## otherwise H-passivated Si(001)-(2×1) surface, band of the antisymmetric Ge-H stretch of GeH3 bonded to Ge (2 modes per cell) at the reacting site after the step GeH4(g) → GeH3* + H* (at the two atoms of one dimer (bare Ge and bare Ge)), 2.4 nm² cell
rev-vdW-DF2 results
remark: the product may have lower forms
harmonic wavenumber (intensity-weighted mean): 2066 cm-1